Calculated properties

MoH2Cp2 adsorbed on Mo(321) precovered with 6.6 CO per nm² (periodic surface cell of 1.67 square nanometres) was studied in optB88-vdW//rev-vdW-DF2 (remark: the same calculation in rev-vdW-DF2 missed its lab check on clean surfaces; an adsorbate's ring lies on the surface, and has nearly left its metal; it may split as it lands), where its change in adsorption energy relative to the clean surface (positive = weaker binding) equals 0.82 eV.